First-principles data

We ran GGA-PBEsol on RuLaSi2 [P2_1/m] and found that its electronic density of states near the Fermi level (within about 0.4 eV) is 0.431 states/eV per atom. We ran WC on neutral Ti_V in a sheet of V2TiSe6 (27 atoms/cell) (remark: doubtful) and found that its net spin magnetic moment per cell is 6.027 μ_B. When a (0001)-oriented surface of NiCo [R-3m] (8.0 Å thick film) is calculated with r²SCAN, the mean NN distance is 2.453 Å, the vertical distance between the film's topmost and bottommost nuclei is 5.995 Å and the minimum nearest-neighbour distance is 2.453 Å. We ran HSE06+D3 on In2S5 [C2/m] and found that its average distance d_avg from S to the 3 nearest atoms is 2.468 Å.